DFT results

1. θ-aluminum(III) oxide, vacancy–H complex (Va(Al)–Hᵢ), charge -1, spin 1/2, on the Al site with 4 O at a mean 1.77 Å, about Cs symmetry, nucleus: O with 2 Al at 1.89 to 1.90 Å, with the most spin: r2SCAN on HSE06 geometries (remark: in a test radical the isotropic part was over 25% off the all-electron value) ¹⁷O hyperfine coupling (Axx + Ayy + Azz)/3 -102 MHz, A_dip(¹⁷O) (A∥ = A_iso + 2A_dip) -128 MHz
2. monoclinic HfO2 [P21/c], C on O's site next to Si on Hf's site, charge -1, spin 1/2, on the O site with 4 Hf at a mean 2.20 Å, about C1 symmetry, nucleus: O with 3 Hf at 2.06 to 2.11 Å, 2.56 Å from the atom with the most spin: r2SCAN on HSE06 geometries (remark: this charge is never the stable one; in a test radical the isotropic part was over 25% off the all-electron value) ¹⁷O hyperfine coupling (Axx + Ayy + Azz)/3 -37.0 MHz, A_dip(¹⁷O) (A∥ = A_iso + 2A_dip) -13.1 MHz
3. monoclinic zirconium(IV) oxide [No. 14], Pt atom occupying a Zr lattice site (Pt(Zr)), charge -1, spin 1/2, about C1 symmetry, nucleus: O with 1 Pt at 2.15 Å and 3 Zr at 2.16 to 2.39 Å, 2.15 Å from the atom with the most spin: DD-PBE0 on HSE06 geometries (remark: this charge is never the stable one) ¹⁷O hyperfine coupling (Axx + Ayy + Azz)/3 -10.3 MHz, A_dip(¹⁷O) (A∥ = A_iso + 2A_dip) -2.16 MHz, quadrupolar coupling constant χ of oxygen-17 -4.11 MHz, Voronoi spin population of the atom 0.010 electrons